Compound & Space group & System & Theory & Lowest optical phonon at the zone centre (negative if imaginary) [cm⁻¹] \\
\hline
manganese diantimonide (MnSb$_2$) & I4/mcm, No. 140 & - & HSEsol & 47.54 \\
BeHgZnSe$_3$ & Imm2, No. 44 & - & PBEsol & 29.99 \\
Pb$_3$Sb$_2$S$_4$Te$_2$ & R-3m, No. 166 & - & rVV10 & 22.18 \\
Pd4SnBi & F-43m & on the lattice of Ag4SnBi & PET-MAD-S 1.6 (machine-learned potential) & -76.38 \\